molybdenum–rhodium interface formed by joining the bcc Mo(110) and fcc Rh(111) surfaces, sequence from the lowest layer up, 5:6 near-coincidence of surface cells, strains within 2.2%, 19° rotation between one crystal's close-packed rows and the next's by LAK + Landauer transport (remark: the same calculation in r2SCAN missed its lab check; an idealized interface) → areal resistance 1.17 fΩ m², mean electron reflectivity seen from the lower Mo 49.9 %, mean electron reflectance for downward incidence from the upper Rh 76.3 %, Landauer conductance divided by cross-sectional area 0.5390 ×10¹⁵ S/m²
Al (Fm-3m, no. 225), B atoms dispersed at random in the lattice interstices, N_defects/N_sites = 12.0/100 by PBEsol → typical B–B nearest-neighbor distance 3.21 Å, typical separation of B from its nearest Al neighbour 2.10 Å, typical Al–Al nearest-neighbor distance 2.75 Å
Sn2K (P63/mmc, no. 194), cell and coordinates from the r²SCAN meta-GGA by LAK + Boltzmann transport with a constant mean free path (remark: not checked against measurements) → three-axis average of the transverse orbital MR at a field-mean free path product of 100 T nm 2.5 %, three-axis average of the transverse orbital MR at a field-mean free path product of 1000 T nm 52 %, orbital contribution to the longitudinal magnetoresistance at Bλ = 100 T nm, averaged over x, y and z 1.1 %, orbital contribution to the longitudinal magnetoresistance at Bλ = 1000 T nm, averaged over x, y and z 17 %
stage-1 LiC6, (0001) single crystal, transport along [11-20], fully diffuse surface scattering (p = 0) by r2SCAN + a Boltzmann size-effect model (remark: not checked against measurements; its bulk resistivity comes from a calculation that missed its lab check) → ρ(295 K) of a square wire, w = h = 5 nm 16.4 micro-ohm cm, ρ(295 K) of a square wire, w = h = 10 nm 9.48 micro-ohm cm, ρ(295 K) of a square wire, w = h = 20 nm 5.91 micro-ohm cm
ScI3 (R-3, no. 148) by RPBE//rev-vdW-DF2 (remark: not checked against measurements) → E_f (from solid Sc and I₂ gas) -1.26 eV/atom
a parallel bilayer of MoSe2 sliding from AbA BcB to AbA CaC stacking, under a vertical pressure of 4 GPa, sites lettered from the bottom, anions in capitals by HSE06-D3(BJ) on r2SCAN+rVV10 geometries (remark: not checked against measurements) → change in electrostatic potential difference across the slab (vacuum above minus vacuum below) 188.2 mV, switchable out-of-plane polarization P_2D (half the absolute change in dipole per area) 0.833 pC/m
a-In–Ga–Zn–O with cation ratio In:Ga:Zn = 3:1:1, O atom (neighbours Ga at 1.87 Å (which has 4 O), In at 2.20 Å (5 O), In at 2.26 Å (3 O), In at 2.43 Å (6 O); 3.08 Å from the defect) at an O vacancy (charge 0; the missing O was bonded to 2 In and 1 Zn; nearest metals In at 1.3 Å, In at 2.2 Å, Zn at 2.8 Å, Ga at 3.2 Å and In at 3.5 Å), smeared by 1 eV, energy axis anchored to the peak position measured for ZnO by r2SCAN with a full core hole (remark: not checked against measurements; a learned potential made the glass; includes a lasting rearrangement of the glass) → O K-edge absorption cross section at the 1st of 3 peaks 1.08 Mb, peak absorption cross section at the oxygen K edge (2nd peak out of 3) 0.91 Mb, photoabsorption cross-section σ at the 3rd of 3 O K-edge peaks 0.45 Mb
Se_Hf defect in a free-standing 1T-HfSe2 monolayer by dielectric-dependent range-separated hybrid r2SCAN (remark: one charge is never the lowest in HSE06 (negative U); such values missed their lab check) → (0/-) thermodynamic transition level above the valence band edge 1.78 eV, (0/-) thermodynamic transition level below the conduction band edge 0.28 eV, ε(0/-1) − E_vac -4.71 eV, (-/2-) thermodynamic transition level above the valence band edge 1.67 eV, (-/2-) thermodynamic transition level below the conduction band edge 0.39 eV, ε(-1/-2) − E_vac -4.82 eV
(111)-oriented rock-salt MgO/BeO superlattice, 4 and 2 cation planes in turn, stress-free, space group Cm, pseudocubic axes a ≤ b ≤ c by PBEsol (remark: not checked against measurements; the rock-salt cell is partly reconstructed; functionals give different space groups) → unit cell parameter a 3.895 Å, lattice constant b 4.242 Å, lattice parameter c 4.280 Å, V/Z 17.63 Å^3, maximum deviation of the cell angles from 90° 4.0 degrees
reaction Ru(CH3C(CH2)C(CH2)CH2)(CO)3* → Ru(CO)3* + CH3C(CH2)C(CH2)CH2* on Ru/Si-terminated CsCl-type RuSi(110) by harmonic transition-state theory on RPBE//rev-vdW-DF2 → log10(k1/s⁻¹), forward step, T = 200 °C 8.7, log10(k1/s⁻¹), forward step, T = 300 °C 9.6, log10(k1/s⁻¹), forward step, T = 400 °C 10.2, common logarithm of the rate constant of the back reaction in s⁻¹ per site, at 300 °C and unit coverages 5.5
α-cristobalite-type SiO2(101) with 4.9 CH3/nm² attached to surface silicon atoms, surface C atom (bonded to 3 H, and to Cl of the adsorbate; 1.5 Å above the adsorbate-free surface's top heavy atom) beside reacted Cl2 (split into CH3Cl (with CH3 from the slab, with no bond to the surface) and Cl (on Si)), coverage 0.61 × 10¹⁴ cm⁻² by r2SCAN ΔSCF on r2SCAN+rVV10 geometries (remark: its lab check passed, but had no case like this; other products may be lower) → carbon 1s ionisation energy referred to the adsorbate-free surface's vacuum level after calibration against a single measured line 291.21 eV
As-doped 4H-SiC (P6₃mc, 1.3×10²¹ cm⁻³, 2.78% of Si sites substituted), neutral dopants periodically arranged on quasi-cubic sites (4 C neighbors, symmetry 3m), undoped lattice constants from r2SCAN, SOC omitted by HSE06 on r2SCAN geometries (remark: this method missed its lab check; another form is close in energy, and other methods may prefer it) → m*e,opt of the undoped host in the RBA at matched carrier density 0.433 m₀, rigid-band unscreened plasma energy of the pristine host at equal electron density 2.07 eV
Pd2BaAs2 (I4/mmm, no. 139), cell and coordinates from the r²SCAN meta-GGA by PBEsol + Boltzmann transport with a constant relaxation time (remark: the same calculation in r2SCAN missed its lab check on Hall coefficients for a constant mean free path; a component's sign depends on the scattering that is assumed; so anisotropic that a polycrystal's value can lie far from the mean) → 295 K ordinary Hall coeff. (low field, B along a, − for electrons, + for holes) 2.43 ×10⁻¹⁰ m³/C, ordinary Hall coefficient R0 in the low-field limit (T = 295 K, H ∥ c, negative for electrons) 3.18 ×10⁻¹⁰ m³/C, ordinary ⟨RH⟩ (295 K, B → 0, orientation average) 2.68 ×10⁻¹⁰ m³/C
Cu (Fm-3m), solute Ru on the (111) surface, unreconstructed, with the B step (close-packed, with a triangular microfacet), on the vicinal (332) surface with terraces 11.7 Å wide, one Ru per 7.6 Å of step, with Ru in place of a step-edge Cu atom by RPBE on rescaled PBEsol geometries (remark: relaxed with another moment than this method's) → atomic magnetic moment of ruthenium 1.2 Bohr magnetons
zinc blende SiGe, hydrogen at an interstitial site (H_i), an ordered alloy, charge 0, spin 1/2, about C3v symmetry, nucleus: H with 1 Si at 1.58 Å, part of the defect, 4.33 Å from the atom with the most spin by DD-PBE0 on HSE06 geometries (remark: this charge is never the stable one; probably depends on the cell's size; sensitive to the k-mesh) → site spin magnetisation (Voronoi-cell integration) 0.026 electrons
first intermediate in the aqueous cleavage of the Si-O bond of Si(OSiH3)2(NH2)-OSiH3 (a cluster model of silicon oxynitride) by HF, 3 further explicit waters, etchant at 1 mol/L, associative path; at this point: adduct by ωB97M-V/SMD//B3LYP-D4 → Wiberg bond index of the Si–O bond to the leaving group 0.68, IAO partial charge of the central Si 1.89 e, IAO partial charge of the leaving oxygen atom -1.00 e, WBI of the newly formed Si–F bond 0.48
benzotriazole adsorbed on amorphous Si2N2O with 1.7 NH2, 3.4 OH and 3.4 NH per nm², non-dissociative adsorption, θ = 0.85 nm⁻² by rev-vdW-DF2//r2SCAN+rVV10 (remark: not checked against measurements; one small patch, and a learned potential made the glass; the surface is metastable, as it has a lower form) → electronic adsorption energy ΔE_ads, exothermic negative -1.04 eV
B20 AlPt (P213, no. 198) by r2SCAN with spin–orbit coupling (remark: not checked against measurements) → Drude plasma frequency squared, (ħω_p,D)² 6.79 eV²
MgO (Fm-3m), Hf on Mg's site, in its lowest form at each charge by HSE06 (remark: not checked against measurements) → (2+/+) thermodynamic transition level above the valence band edge 5.56 eV, ∂(ε(+2/+1) − E_VBM)/∂P -8 meV/GPa, pressure coefficient of the (+2/+1) transition level relative to the conduction band, as depth below the CBM 72 meV/GPa
gaseous AlClBr, name: bromochloroaluminium by ωB97X-D3(BJ) → harmonic frequency 1 of 3 (lowest to highest) 125 cm^-1, harmonic frequency 2 of 3 (lowest to highest) 396 cm^-1, harmonic frequency 3 of 3 (lowest to highest) 551 cm^-1
the reaction SiI2OCH3* → CH3O* + SiI2* on Si-terminated TaSi2(10-12) by rev-vdW-DF2 (remark: this method missed its lab check) → activation energy from the adsorbed reactant 0.28 eV
hydroxylated (-111)-oriented monoclinic HfO2 surface with 2.3 × 10¹⁴ terminal OH, 2.3 × 10¹⁴ bridging OH and 2.3 × 10¹⁴ H2O per cm², band of the wag of OH2 bonded to Hf (mixed with the rock of OH2 bonded to Hf; bend of OH bonded to two Hf; the lower in wavenumber of 2 such; one mode per cell), lateral cell size 1.3 nm² by r2SCAN+rVV10 (remark: such values missed their lab check in r2SCAN+rVV10) → harmonic frequency ω 723 cm^-1, harmonic band position after H → D exchange 533 cm^-1
clean (0001) surface of cobalt, surface Co atom (bonded to 9 Co, and to C of the adsorbate; level with the adsorbate-free surface's top heavy atom; one of 5 alike) beside reacted Pt(MeCp)Me3 (split into C7H10Pt (on Co) and 2 × CH3 (on Co)), coverage 1.19 × 10¹⁴ cm⁻² by PBEsol ΔSCF on r2SCAN+rVV10 geometries (remark: its lab check passed, but had no case like this; its calibration, in a metal, may not carry over; other products may be lower; about the mean of a spin-split line) → Co 2p3/2 binding energy (referenced to the Fermi level, calibrated to one measured line) 778.22 eV
gas-phase reaction Sn(iPr-amd)2 + H2O → Sn(OH)(iPr-amd) + HiPr-amd, iPr-amd: N,N'-diisopropylacetamidinato by transition-state theory on ωB97M-V (remark: not checked against measurements; the saddle lies below the separated products; the reactants first form a complex; the barrier from the reactants' complex may be much higher) → log10 k_eff (s⁻¹) per molecule at 100 Pa co-reactant pressure and 200 °C 2.1, log10 k_eff (s⁻¹) per molecule at 100 Pa co-reactant pressure and 300 °C 2.0, log10 k_eff (s⁻¹) per molecule at 100 Pa co-reactant pressure and 400 °C 2.0
reactant complex of the gas-phase protolysis Ir(MeCp)(cod) + CH3OH → Ir(CH3O)(cod) + MeCpH, singlet; MeCpH: 1-methylcyclopentadiene, cod: 1,5-cyclooctadiene by PBE0-D3(BJ)//ωB97X-D3(BJ) (remark: not checked against measurements) → enthalpy minus the summed enthalpies of the isolated reactants, all at 298 K -28.3 kJ mol⁻¹
tetragonal P42/nmc ZrO2 with Ga substituting 6.25% of the cation sites and charge-compensating vacancies on 1.56% of the O sites, coherent with the (111) plane of the polar phase at -1% biaxial strain, in its own most stable orientation, one SQS supercell (Zr30Ga2O63) by r2SCAN+rVV10 → volume per cation 33.36 Å^3, mean in-plane stress (tensile positive) -0.5 GPa
additional ruthenium atom in an amorphous Si-rich SiN:H matrix with 13 atomic percent hydrogen, in charge state +1, EF = (E_VBM + E_CBM)/2, averaged over the most favourable site per cell by r2SCAN (remark: not checked against measurements; the glass is a bond-switching model) → solution energy relative to bulk Ru 1.54 eV, solution energy relative to an isolated Ru atom -4.73 eV
As2Se3 glass, reaction As-Se + H2O → As-OH + H-Se of one molecule with one As-Se bond, for the bond with the lowest-lying transition state identified by r2SCAN on r2SCAN+rVV10 geometries (remark: barely checked against measurements; a learned potential made the glass; probably about 0.2 eV too low, to judge by coupled cluster on molecules; the molecule may have easier ways to react) → activation energy relative to the molecule's lowest-energy state next to the bond 0.64 eV
a-InGaZnO4 obtained at a quenching rate of 3 K ps⁻¹, O atom (bonded to 2 Ga and 1 Zn; 3.94 Å from the defect) at an O vacancy (charge +2; the missing O was bonded to 1 In, 1 Ga and 2 Zn; nearest metals Zn at 2.1 Å, Zn at 2.2 Å, Ga at 2.2 Å, In at 2.3 Å and Ga at 2.9 Å) by HSE06 on r2SCAN geometries (remark: such values missed their lab check; a learned potential made the glass) → oxygen-17 quadrupolar coupling C_Q -4.72 MHz
pre-reaction complex of the gas-phase oxidative addition RhCl(PF3) + HI → RhHClI(PF3), spin triplet by ωB97X-D3(BJ) → entropy difference ΔS vs. free reactants (298 K, 1 bar) -121.1 J/(mol K), sum of Hirshfeld charges on the atoms of the first reactant -0.19 e, net unpaired spin population on the atoms from the first reactant 1.88
unsupported 5-cation-layer (111) slab cleaved from ferroelectric o-ZrO2 (Pca21), polar axis [001], coverage of 3 H2O per 46 Å² on each face, with 1 H⁺ per 46 Å² shifted from the positive face to the negative face by r2SCAN+rVV10 (remark: not checked against measurements) → ⟨dM–O⟩ for μ_3-O at the negative polar surface 2.14 Å, average Bader charge of O bonded to 3 cations at the negative polar face -1.33 e, ⟨dM–O⟩ for μ_4-O at the negative polar surface 2.18 Å, average Bader charge of O bonded to 4 cations at the negative polar face -1.35 e, average cation–OH bond length for 1-fold coordinated OH on the negative polar surface 2.17 Å, mean atoms-in-molecules (AIM) charge of OH linked to 1 cation on the negatively poled face -0.70 e
β-Si3N4 (P63/m), Al on Si's site next to interstitial H, charge 0, C1 symmetry, local vibrational mode: the highest of 5, mainly a stretch of N-H by PBEsol at r2SCAN's lattice (remark: rough, as the stretch pulls hard on its neighbours) → harmonic frequency ω 2458 cm^-1